Simulation summary

tetragonal KNa₄I₅ [No. 139]
functional: hybrid DFT (HSE06)
calculated band gap: 4.58 eV

tetragonal YNiCuSi₂(100) [No. 119], 9.8 Å film
functional: DFT (LDA)
work function: 4.47 eV

monoclinic Ti₂IrGe₂ [No. 12], As-on-Ge substitution (As_Ge) (4-fold site), 1 in 12
functional: DFT (r2SCAN)
density of states within about 0.4 eV of the Fermi level: 0.585 states/eV per atom

triclinic Mg₅Pd₄In₄ [No. 2], neutral Mg vacancy (V_Mg) (site 1 of 2), 26-atom cell, from the pure elements
functional: hybrid DFT (HSE06)
remark: doubtful: it includes the strain energy of another functional's geometry
formation energy: 1.61 eV

tetragonal V₅Sb₄ [No. 87], Nb-on-vanadium substitution (Nb_V) (12-fold site), 1 in 15
functional: hybrid DFT (HSE06)
density of states within about 0.4 eV of the Fermi level: 0.483 states/eV per atom

V₂GaC MAX phase(11-20), 7.3 Å film
functional: DFT (LDA)
work function: 4.10 eV

Sr3Ca3As4P2 [P-62m], Ge substituting for P, 1 in 6
functional: DFT (r2SCAN)
calculated gap between filled and empty levels: 0.000 eV

Ta3Nb5N8 [P3m1], O substituting for N (site 6 of 8), 12.5% O
functional: DFT (LDA)
density of states within about 0.4 eV of the Fermi level: 0.220 states/eV per atom